Simulation summary

[r2SCAN on HSE06 geometries] monoclinic ZrO2 (P21/c), La on Zr's site next to N on O's site, charge +1, spin 1/2, on the O site with 3 Zr at a mean 2.09 Å, about C1 symmetry, nucleus: O with 3 Zr at 2.08 to 2.17 Å, 2.62 Å from the atom with the most spin: ¹⁷O CQ = 0.53 MHz, atomic spin population (Voronoi partitioning) = 0.034 electrons
[DLPNO-CCSD(T)/CBS//B3LYP-D4 plus ωB97M-V/SMD solvation] the aqueous oxidation of the Si-H bond of Si(SiH3)2F-H (a cluster model of silicon) by H2O2 with F⁻, 3 further explicit waters, etchant at 1 mol/L, its parts already together, multistep oxidation (remark: this method missed its lab check; no saddle was found, so a constrained structure stands in for it): ΔG at 25 °C from the separated reactants to the first transition state (Si–O bond formation with hydrogen transfer) = 34.4 kJ/mol
[HSE06 on r2SCAN geometries] Si (Fd3̄m), interstitial titanium atom at a 90° Shockley partial dislocation, Burgers vector 1/6⟨112⟩, line along ⟨110⟩, glide plane (111), core structure: glide set, with the single-period reconstruction, one defect per 15.4 Å of line (remark: not checked against measurements): ground-state charge of the core-segregated defect with EF at the middle of the band gap = 1 e, thermodynamically stable defect charge state in bulk, midgap Fermi level = 1 e, charge transition level ε(+2/+1) at the dislocation core, relative to the bulk VBM = 0.24 eV, charge transition level ε(+1/0) at the dislocation core, relative to the bulk VBM = 0.80 eV, bulk defect level (+2/+1) above Ev = 0.14 eV, bulk defect level (+1/0) above Ev = 1.07 eV
[PBEsol with spin-orbit coupling] a CuInP2S6-type monolayer of CuLaP2S6, relaxed from a polar start, dipole pointing down (remark: not checked against measurements; another form is lower than the polar one): zone-center VBM energy with the top-side vacuum level set to zero = -6.074 eV, conduction band minimum at K relative to the top vacuum level = -4.145 eV
[r²SCAN] Ti₂AlC (P6₃/mmc), W hopping between interstitial positions (remark: not checked against measurements; a lower, disordered structure isn't counted; a lower path may be missing): in-plane migration barrier, (001) plane = 0.28 eV, upper bound on the barrier to 3D long-range migration, Em = 6.66 eV, formation energy of the highest transition state for W migration, referenced to bulk W = 3.00 eV, direct interstitial hopping barrier (no intermediate substitutional configuration) = 0.27 eV
[r2SCAN + Landauer transport] Mn at the Σ19 (331)[11̄0] symmetric tilt grain boundary in fcc Cu, substitutional (Cu replaced), solute loading 3.59 atoms per nm² (remark: this method missed its lab check on pure metals' clean boundaries; what a magnetic solute adds depends strongly on the functional; may not be converged): solute-induced increase in specific grain boundary resistance = 0.093 fΩ m², RA = 0.348 fΩ m², mean electron reflectivity = 28.7 %, Landauer conductance per unit area = 0.8248 ×10¹⁵ S/m²
[LC-ωPBE-D3(BJ)/SMD//B3LYP-D4] aqueous-phase scission of the Si-N linkage of the cluster SiH(OH)₂-NHSiH₃ (model for Si3N4) by HO₂⁻, keeping the anion's O-O bond unbroken, plus 3 explicit H2O, etchant conc. 1 M, proceeding associatively (remark: this method missed its lab check): free energy of the pre-reaction complex with respect to the isolated reactants at 25 °C = -10.6 kJ/mol, Gibbs free energy of the first transition state (Si-O bond formation) relative to the separated reactants at 25 °C = 24.1 kJ/mol, G(first intermediate, adduct) − G(separated reactants) at 25 °C = 11.5 kJ/mol, Gibbs free energy of the second transition state (H transfer) relative to the separated reactants at 25 °C = 23.9 kJ/mol, Gibbs free energy of the second intermediate (adduct) relative to the separated reactants at 25 °C = 15.4 kJ/mol, ΔG(TS3, Si–N cleavage) vs. separated reactants at 25 °C = 18.2 kJ/mol
[rev-vdW-DF2//r2SCAN+rVV10] (110) surface of MgF₂, reaction Mg* + 2 F* + 2 C2H6(g) → Mg vacancy + Mg(C2H5)2(g) + 2 HF(g) at a top Mg atom (originally bonded to 5 F), periodic surface cell, 1.58 nm² in area (remark: r2SCAN+rVV10 missed its lab check on which materials etch): overall reaction energy per atom removed = 9.86 eV